[r2SCAN meta-GGA] Zr3Pd2Zn9 (Immm): bandwidth of hyperbolic dispersion = 0.00 eV, mean imaginary dielectric constant ε₂ due to interband transitions at wavelengths of 800 to 2500 nm = 50
[r2SCAN meta-GGA] Ti4RhZn (P4/mmm): bandwidth of hyperbolic dispersion = 0.00 eV, mean imaginary dielectric constant ε₂ due to interband transitions at wavelengths of 800 to 2500 nm = 36
[r2SCAN meta-GGA] Y3Cu4In7 (C2/m): bandwidth of hyperbolic dispersion = 0.00 eV, mean imaginary dielectric constant ε₂ due to interband transitions at wavelengths of 800 to 2500 nm = 45
[r2SCAN meta-GGA] Sc6Pt5Ge (P2/m): bandwidth of hyperbolic dispersion = 0.00 eV, mean imaginary dielectric constant ε₂ due to interband transitions at wavelengths of 800 to 2500 nm = 36
[r2SCAN meta-GGA] CePd2Ge2 (I4/mmm): bandwidth of hyperbolic dispersion = 0.00 eV, mean imaginary dielectric constant ε₂ due to interband transitions at wavelengths of 800 to 2500 nm = 33
[r2SCAN meta-GGA] YAsS (P4/nmm): bandwidth of hyperbolic dispersion = 0.93 eV, mean imaginary dielectric constant ε₂ due to interband transitions at wavelengths of 800 to 2500 nm = 6.2
[r2SCAN meta-GGA] Mg3AuGa (C2/m): bandwidth of hyperbolic dispersion = 0.00 eV, mean imaginary dielectric constant ε₂ due to interband transitions at wavelengths of 800 to 2500 nm = 51
[r2SCAN meta-GGA] MgAg5Zn6 (Immm): bandwidth of hyperbolic dispersion = 0.00 eV, mean imaginary dielectric constant ε₂ due to interband transitions at wavelengths of 800 to 2500 nm = 16
[r2SCAN meta-GGA] Sr2Au3Ga2 (Cmcm): bandwidth of hyperbolic dispersion = 0.00 eV, mean imaginary dielectric constant ε₂ due to interband transitions at wavelengths of 800 to 2500 nm = 37
[r2SCAN meta-GGA] InGa6Sn2 (C2/m): bandwidth of hyperbolic dispersion = 0.00 eV, mean imaginary dielectric constant ε₂ due to interband transitions at wavelengths of 800 to 2500 nm = 87
[r2SCAN meta-GGA] YCuAl2 (Cmcm): bandwidth of hyperbolic dispersion = 0.00 eV, mean imaginary dielectric constant ε₂ due to interband transitions at wavelengths of 800 to 2500 nm = 26
[r2SCAN meta-GGA] Sr2Ni4GeSb3 (P-4m2): bandwidth of hyperbolic dispersion = 0.00 eV, mean imaginary dielectric constant ε₂ due to interband transitions at wavelengths of 800 to 2500 nm = 26
[r2SCAN meta-GGA] BaAg2GaAl (Imm2): bandwidth of hyperbolic dispersion = 0.00 eV, mean imaginary dielectric constant ε₂ due to interband transitions at wavelengths of 800 to 2500 nm = 27
[r2SCAN meta-GGA] La3MgAg4 (P4/mmm): bandwidth of hyperbolic dispersion = 0.00 eV, mean imaginary dielectric constant ε₂ due to interband transitions at wavelengths of 800 to 2500 nm = 31
[r2SCAN meta-GGA] Hf2TiAl (P4/mmm): bandwidth of hyperbolic dispersion = 0.00 eV, mean imaginary dielectric constant ε₂ due to interband transitions at wavelengths of 800 to 2500 nm = 50
[r²SCAN+rVV10] CoAuTe4 (C2/m): bandwidth of hyperbolic dispersion = 0.00 eV, mean imaginary dielectric constant ε₂ due to interband transitions at wavelengths of 800 to 2500 nm = 44
[r2SCAN meta-GGA] Y2Pt5Ga4 (Fmmm): bandwidth of hyperbolic dispersion = 0.00 eV, mean imaginary dielectric constant ε₂ due to interband transitions at wavelengths of 800 to 2500 nm = 36
[r2SCAN meta-GGA] MgNiCu2 (P4/mmm): bandwidth of hyperbolic dispersion = 0.00 eV, mean imaginary dielectric constant ε₂ due to interband transitions at wavelengths of 800 to 2500 nm = 34
[r2SCAN meta-GGA] BaRhPdSb2 (P4/nmm): bandwidth of hyperbolic dispersion = 0.00 eV, mean imaginary dielectric constant ε₂ due to interband transitions at wavelengths of 800 to 2500 nm = 29
[r2SCAN meta-GGA] Pt9CuIn2 (P4/mmm): bandwidth of hyperbolic dispersion = 0.00 eV, mean imaginary dielectric constant ε₂ due to interband transitions at wavelengths of 800 to 2500 nm = 41
[r2SCAN meta-GGA] Sr4Mg3Ag (P4/mmm): bandwidth of hyperbolic dispersion = 0.00 eV, mean imaginary dielectric constant ε₂ due to interband transitions at wavelengths of 800 to 2500 nm = 16
[r2SCAN meta-GGA] YMg11Pt (C2/m): bandwidth of hyperbolic dispersion = 0.00 eV, mean imaginary dielectric constant ε₂ due to interband transitions at wavelengths of 800 to 2500 nm = 49
[r2SCAN meta-GGA] Ni2PtCu2Ga2 (C2/m): bandwidth of hyperbolic dispersion = 0.00 eV, mean imaginary dielectric constant ε₂ due to interband transitions at wavelengths of 800 to 2500 nm = 32
[r2SCAN meta-GGA] La3Mg2In (P4/mmm): bandwidth of hyperbolic dispersion = 0.00 eV, mean imaginary dielectric constant ε₂ due to interband transitions at wavelengths of 800 to 2500 nm = 32